Computed values

crystal; symmetry; system; theory; remark; work function Φ [eV]; lab value
TaNbCSe2; P3m1; sheet, 3 layers; rev-vdW-DF2; doubtful: the differences between the cells may be largely numerical noise or rounding; 5.20; -
Fe4CoPt2Ni; P4mm; (110) surface, 7.5 Å film; HSE06 hybrid DFT; -; 4.65; -
orthorhombic NbNi4; No. 74; (001) surface plane, 18.3 Å slab; r2SCAN meta-GGA; -; 4.77; -
trigonal AgMnSe2; No. 164; (10-10) surface plane, 13.0 Å slab; optB88-vdW; -; 5.38; -
Mn2Fe3Al4; -; (10-10)-cut slab, ~14 Å thick, indexed on the ordered crystal's axes, outermost Al replaced by In; optB88-vdW; -; 4.26; -
Ru2Co3; -; (001)-cut slab, slab thickness ca. 13 Å, Miller indices {110} in the underlying cubic lattice, Pd substitution at the outermost Ru positions; r2SCAN meta-GGA; -; 4.38; -
trigonal CoNiCu4; No. 156; (11-20) surface plane, 7.5 Å slab; r2SCAN meta-GGA; -; 4.38; -
Ti2IrSi2; P4/mbm; (100) surface, 6.1 Å film; DFT (PBEsol); -; 4.33; -
orthorhombic Sc2ZrN3; No. 71; (001) surface plane, 9.5 Å slab; HSE12s; -; 2.31; -
HfFe2Ge; Fm-3m; (110) surface, 8.4 Å film; DFT (PBEsol); -; 4.30; -
monoclinic V4W5; No. 12; (001) surface plane, 19.5 Å slab; r2SCAN meta-GGA; -; 3.53; -
tetragonal CaGa3Al; No. 107; (100) surface plane, 8.6 Å slab; DFT (PBEsol); -; 4.02; -
trigonal Ir2CoAl; No. 156; (11-20) surface plane, 6.8 Å slab; DFT (PBEsol); -; 4.57; -
monoclinic KOsOBr4; No. 12; two-dimensional crystal, layer number N = 1; HSE06+D3(BJ); doubtful; 6.73; -
TiTa2Mo; Immm; (010) surface, 4.6 Å film; r2SCAN meta-GGA; -; 4.60; -
tetragonal nickel monosilicide; No. 123; (101) surface plane, 10.1 Å slab; DFT-LDA; -; 4.88; NiSi (Pnma): work function = 4.82 eV